DFT results

Task: estimate the r2SCAN+rVV10 result for O substituting for N at the 180° domain wall on (213̄0) in wurtzite AlN (inversion domain boundary (IDB*) stepping via migration of its kinks, kink spacing 2½ cells, -2% biaxial strain normal to the polar axis, q = +1, 81 Å² of wall per defect).
Answer: shortest bond of O (at its best place at the wall) 1.88 Å, Bader charge of O (at its best place at the wall) -1.79 e, shortest bond of O (in its preferred domain) 1.92 Å and Bader charge of O (in its preferred domain) -1.80 e

Q: What does transition-state theory on optB88-vdW//r2SCAN+rVV10 give for the reaction O-H* + HfCp(NMe2)3 → O-Hf(C5H5)(NMe2)2* + HNMe2 (HfCp(NMe2)3 = (cyclopentadienyl)tris(dimethylamido)hafnium) at a full inhibitor layer of butanoic acid (bound by nPrCOOH + OH* → C4H7O2* + H2O; 5.0 per nm²) on OH-terminated amorphous HfO₂ (6.7 OH nm⁻²) (1.19 nm² surface unit cell, gas-phase pressure of 10 Pa) (remark: not checked against measurements; from a constrained structure, not a true saddle; one patch of a glass that a learned potential made; the final products' energy is unknown; with estimated vibrations)?
A: The log10 of the net rate per site in s⁻¹, ignoring competing reactions (150 °C) is -102.4, the log10 of the net rate per site in s⁻¹, ignoring competing reactions (250 °C) is -84.2 and the log10 of the net rate per site in s⁻¹, ignoring competing reactions (350 °C) is -71.8.

Task: estimate the RPBE on rescaled r2SCAN geometries result for a free-standing 4.03 nm thick (111) film of Ag (Fm-3m) (17 atomic layers).
Answer: density of states at the Fermi level 0.280 states/(eV atom)

Q: What does r²SCAN give for ScGe₂ (Cmcm) (axis convention c < a < b)?
A: The lattice constant a is 3.866 Å, the lattice constant b is 15.066 Å and the lattice constant c is 3.787 Å.

Task: estimate the HISS result for N on Al's site in wurtzite AlN (P63mc) (net spin 1 μB at charge -3 and 0 μB at charge -4, in a metastable form at charge -3) (remark: an unsure charge correction; one vibration describes it poorly; such values missed their lab check).
Answer: Huang Rhys factor (charge -3, from the geometry of charge -4) 35, effective phonon energy (charge -3, along the -3/-4 configuration coordinate) 47 meV, Huang Rhys factor (charge -4, from the geometry of charge -3) 24, effective phonon energy (charge -4, along the -3/-4 configuration coordinate) 52 meV and emission width at 0 K (hole capture at charge -4) 0.47 eV

Q: What does scalar-relativistic CCSD(T) give for the silicon–hafnium neutral-atom pair in isolation (collision: head-on, energy: CM frame, electronic state: lowest found) (remark: not checked against measurements; lacks spin-orbit coupling, which matters here; less sure, as one determinant describes the pair poorly)?
A: The distance of closest approach (at 1 eV) is 1.824 Å, the distance of closest approach (at 3 eV) is 1.732 Å and the distance of closest approach (at 10 eV) is 1.543 Å.

Q: What does ωB97M-V/SMD//B3LYP-D4 with 12 explicit outer waters give for the aqueous half-reaction [CuF(H2O)5]⁺ + e⁻ ⇌ [CuF(H2O)3] + 2 H2O (remark: the method's mean absolute error on like measurements is 0.19 V)?
A: The standard reduction potential vs SHE is 0.05 V.

Task: estimate the PBEsol result for the band of the antisymmetric Si-Cl stretch of Cl bonded to Si (mixed with the skeletal bend at Si bonded to three Cl and O; the lower in wavenumber of 2 such; one mode per cell) at the reacting site after the step O-H* + SiCl4 → O-SiCl3* + HCl on amorphous SiO₂ surface with 4.1 OH groups per nm² (slab model with a cell area of 1.5 nm²) (remark: not checked against measurements; one small patch, and a learned potential made the glass; the product may have lower forms; rough, from few k-points).
Answer: infrared intensity (per cell, summed over both in-plane directions) 92 km/mol

Q: What does scalar-relativistic Hartree-Fock give for an isolated pair of neutral Fe and W atoms (lowest electronic state found, relative to the separate atoms) (remark: not checked against measurements; lacks spin-orbit coupling, which matters here)?
A: The interaction energy (1 Å apart) is 132.4 eV, the interaction energy (1.1 Å apart) is 81.07 eV, the interaction energy (1.2 Å apart) is 50.97 eV, the interaction energy (1.3 Å apart) is 33.15 eV, the interaction energy (1.4 Å apart) is 22.53 eV and the interaction energy (1.5 Å apart) is 15.92 eV.

Task: estimate the ωB97M-V/SMD//B3LYP-D4 with 12 explicit outer waters and a learned potential's vibrations result for the aqueous conversion of [In(C2H7O7P2)(H2O)4]²⁺ (octahedral, singlet, ligand bound by 2 phosphoryl O, protonated at alcohol O and phosphoryl O ×3) to [In(C2H7O7P2)(H2O)5]²⁺ (octahedral, singlet, ligand bound by 1 phosphoryl O, protonated at alcohol O and phosphoryl O ×3) (balanced by liquid water; ligand, in any protonation state: 1-hydroxyethane-1,1-diphosphonate) (remark: not checked against measurements; unsure by about 10 kJ/mol).
Answer: standard Gibbs energy change at 25 °C 8.0 kJ/mol

Task: estimate the r²SCAN result for a freestanding 0.62 nm thick membrane with (100) surface orientation, made of Au (Fm3̄m) (3 monolayers) (remark: this method missed its lab check on elements' work functions).
Answer: work function 5.15 eV

Task: estimate the r2SCAN+rVV10 result for the reaction Mo(MeCp)(CO)2(NO) → C8H6MoNO3* + H* (by C-H scission; Mo(MeCp)(CO)2(NO) = dicarbonyl(methylcyclopentadienyl)(nitrosyl)molybdenum) on bare Pt(111) surface (1.07 nm² periodic slab model) (remark: not checked against measurements; its electronic state is in doubt).
Answer: reaction energy (from the separated reactants to the adsorbed products) -3.11 eV

Q: What does RPBE give for tantalum segregated at the Mo(110)∥TiN(001) coincidence interface (one solute per 0.84 nm² of interface, lattice-matched at 12:10 surface cells with a 26.2° twist, mismatch strain of -1.9% and -4.1% taken up by TiN) (remark: the same calculation in r2SCAN missed its lab check; an idealized interface, with no sites tried inside the TiN; the fracture surfaces are metastable)?
A: The Rice-Wang change in the work of separation per solute atom (negative if embrittling) (solute on the Mo fracture surface) is 0.04 eV.

Q: What does optB88-vdW//rev-vdW-DF2 give for COOH on F-precovered Ir(111) (11.6 F/nm²) (periodic surface cell of 1.03 square nanometres) (remark: the same calculation in rev-vdW-DF2 missed its lab check on clean surfaces)?
A: The formation energy (against H2O(g), CH4(g) and H2(g)) is 0.36 eV and the change in adsorption energy from the clean surface (positive if weaker) is -0.62 eV.

Q: What does optB86b-vdW on r2SCAN geometries give for Ni migration by the vacancy mechanism in CuAl2 (I4/mcm) (on Al's site, paired with a vacancy of Al) (remark: not checked against measurements; activation energies built on it missed their lab check)?
A: The migration barrier (within the (001) plane) is 0.85 eV, the upper bound on the migration barrier (in all three dimensions) is 0.88 eV and the top of the highest hop in which the guest moves (above the lowest guest-vacancy pair) is 0.85 eV.

Q: What does r2SCAN+rVV10 on rev-vdW-DF2 geometries give for an ordered monolayer of the silanetriol C2H8O3Si (O-H* + R-Si(OH)3 → O-Si(OH)2R* + H2O, R = ethyl) on β-Si₃N₄(0001) surface with 6.0 OH/nm² and 6.0 NH/nm² (packing density 4 molecules/nm², 2 per supercell) (remark: this kind of calculation missed its lab check; such changes were mostly too negative; the silanes aren't cross-linked)?
A: The change in work function on coating (the step in the vacuum level, with no band bending) is -1.65 eV.

Q: What does r2SCAN-D4//ωB97X-D3(BJ) give for the InI₃⁺ + InI₃⁻ ion-pair channel in electron collisions with gas-phase [InI₃]2 (remark: not checked against measurements)?
A: The thermochemical threshold energy at 0 K is 7.46 eV.

Task: estimate the rev-vdW-DF2 result for a bilayer of PtSSe (S-Pt-Se from the bottom) on H-MoTe2 in AbA BaC stacking (stacking notation starts at the bottom, capitals mark anions, common in-plane lattice imposed on the layers) (remark: not checked against measurements).
Answer: valence band maximum relative to the vacuum above -4.836 eV and conduction band minimum relative to the vacuum above -4.371 eV

Q: What does PBE0-D3(BJ)//ωB97X-D3(BJ) give for the gas-phase dissociative electron attachment e⁻ + Zn(NHMe) → Zn + NHMe⁻ (remark: not checked against measurements)?
A: The thermochemical threshold energy at 0 K is 0.38 eV.

Q: What does PBEsol give for off-center substitutional N at the Mo site in MoSi₂ (I4/mmm) (remark: not checked against measurements)?
A: The formation energy relative to that of N's most stable site (extreme Mo-rich limit, where a native defect costs no energy) is 4.64 eV, the formation energy relative to that of N's most stable site (extreme Si-rich limit, where a native defect costs no energy) is 0.00 eV and the formation energy relative to that of N's most stable site (chemical potentials midway between their two extremes) is 0.57 eV.

Task: estimate the r2SCAN+rVV10//rev-vdW-DF2 result for the reaction SiO* → O* + Si* on Si-terminated TaSi2(10-12) (remark: not checked against measurements; the surface itself rearranges).
Answer: reaction energy (each species adsorbed separately) -0.54 eV

Task: estimate the PBE0-D3(BJ)//ωB97X-D3(BJ) result for the reaction Se(NH₂)₂(g) + e⁻ → Se(NH₂)(g) + NH₂⁻(g) (remark: not checked against measurements).
Answer: thermochemical threshold energy at 0 K 1.72 eV

Task: estimate the r2SCAN+rVV10 result for one Cl2 molecule in amorphous organosilicate dielectric (SiCOH) averaging 0.67 methyl groups per silicon atom (simulated as Si₂₇C₁₈O₄₅H₅₄) (at the top of the barrier in one periodic cell's bottleneck, closest contact 2.47 Å between Cl of the gas and H of the glass, opening centred 1.74 Å from the nearest atom of the undisturbed structure) (remark: the glass is a bond-switching model; for the intact gas, which may also react with the glass; what the saddle joins is unconfirmed; a lower path may be missing; the top is approximate, as no saddle converged).
Answer: harmonic wavenumber of the guest with the glass held still (highest mode) 560 cm-1, harmonic wavenumber of the guest with the glass held still (2nd highest mode) 140 cm-1, harmonic wavenumber of the guest with the glass held still (3rd highest mode) 120 cm-1, harmonic wavenumber of the guest with the glass held still (4th highest mode) 90 cm-1 and harmonic wavenumber of the guest with the glass held still (5th highest mode) 70 cm-1

Q: What does LC-ωPBE-D3(BJ)/SMD//B3LYP-D4 with no outer waters and a literature proton hydration energy give for the deprotonation of [In(C₂H₃O₂)(H₂O)₅]²⁺ in water to give [In(C₂H₃O₂)(OH)(H₂O)₄]⁺ and H⁺ (ligand, in any protonation state: acetate) (remark: the same calculation in ωB97M-V/SMD missed its lab check; the method's mean absolute error on like measurements is 4.1 log units)?
A: The pKa at 25 °C is 2.9.

Q: What does LC-ωPBE-D3(BJ)/SMD//B3LYP-D4 give for aq. HOCl oxidation of Ge(SiH₃)(OH)₂-SiH₃ (Ge-Si bond, SiGe cluster model) (stepwise oxidative pathway, 1 M etchant, 3 added explicit waters) (remark: this method missed its lab check)?
A: The Gibbs energy of the reactant complex relative to the separated reactants (25 °C) is 13.3 kJ/mol, the Gibbs energy of the first transition state relative to the separated reactants (Si-O forms and 2 H transfers, 25 °C) is 60.9 kJ/mol, the Gibbs energy of the first intermediate relative to the separated reactants (with the bond whole, 25 °C) is 55.0 kJ/mol, the Gibbs energy of the second intermediate relative to the separated reactants (with the bond whole, 25 °C) is 46.5 kJ/mol, the Gibbs energy of the third transition state relative to the separated reactants (Ge-O forms, Ge-Si breaks and O-Cl breaks, 25 °C) is 82.7 kJ/mol and the Gibbs energy of the product complex relative to the separated reactants (25 °C) is -373.9 kJ/mol.

Task: estimate the r2SCAN on r2SCAN+rVV10 geometries result for the reaction Y-O + H2O → Y-OH + H-O of one molecule with one Y-O bond in Y₂O₃ in the amorphous state (at one 2.27 Å bond picked for a low product and as typical, with the attacked Y bonded to 7 O, and the leaving O to 4 Y at angles of 93°, 123° and 133° to the bond) (remark: the same calculation in r2SCAN+rVV10 missed its lab check on reaction energies; a learned potential made the glass; other bonds change too; the search is unsure in glasses with a metal; the attacked bond doesn't fully break).
Answer: reaction energy (from the free gas and the empty glass, negative if favourable) -1.33 eV

Task: estimate the LAK on r2SCAN geometries result for an In atom (bonded to 5 O; 3.89 Å from the defect) at an O vacancy holding one H (charge -1; as H on metal; the missing O was bonded to 1 In, 2 Ga and 1 Zn; nearest metals Ga at 1.8 Å, Ga at 2.1 Å, In at 2.3 Å, Zn at 2.4 Å and In at 3.7 Å) in InGaZnO₄ in the amorphous state (remark: such values missed their lab check, which had only other elements; a learned potential made the glass; metals trap two of the electrons, and in HSE06 such forms are almost never as stable as charge +1).
Answer: quadrupole coupling C_Q of ¹¹⁵In -302 MHz

Task: estimate the rev-vdW-DF2//r2SCAN+rVV10 result for acetone adsorbed on Si(100)-(2×1), with one H on each dimer atom (intact molecule, surface coverage 0.85 nm^-2) (remark: not checked against measurements; at best metastable, as a reacted form is lower in r2SCAN+rVV10).
Answer: adsorption energy (negative if bound) -0.33 eV

Q: What does r2SCAN + Landauer transport give for fcc Cu asymmetric 52.2° Σ75 GB (3 4̄ 0)/(2 1̄1 10) with Cl segregation (lowest configuration found in the search, areal density 4.17 solute atoms/nm²) (remark: this method missed its lab check on pure metals' clean boundaries; the solute changed the boundary's structure)?
A: The specific resistance added to the clean boundary's is 0.608 fΩ m², the specific resistance is 0.804 fΩ m², the mean electron reflection probability is 48.4 % and the Landauer conductance per area is 0.6025 ×10¹⁵ S/m².

Task: estimate the ωB97M-V//ωB97X-D3(BJ) result for gaseous C2F6 (name: hexafluoroethane) (remark: unsure, as CCSD(T) disagrees).
Answer: vertical ionization energy 14.09 eV

Task: estimate the r2SCAN-D4//ωB97X-D3(BJ) result for the gas-phase dissociative electron attachment e⁻ + HMe-amd → Me-amd + H⁻ (parent molecule: N,N'-dimethylacetamidine) (remark: not checked against measurements).
Answer: thermochemical threshold energy at 0 K 3.12 eV

Task: estimate the r2SCAN molecular dynamics result for a primary knock-on oxygen atom in MgO (Fm3̄m) ([-0.73 -0.14 -1] knock-on in a 184-atom cell at 0 K, 6-fold coordinated by Mg, launched 37° from the vector to a bonded neighbour, initial line of flight passing 0.6 Å from the O atom 2.9 Å ahead) (remark: this method missed its lab check in oxides; from the kinematics of one head-on collision with a free atom).
Answer: minimum Xe ion energy to give the threshold recoil (for any lasting damage) 67.1 eV and minimum electron energy to give the threshold recoil (for any lasting damage) 163 keV